First-principles data

Calculations on V2Ga3 (C2/m) with TASK yield a theoretical band gap of 0.00 eV.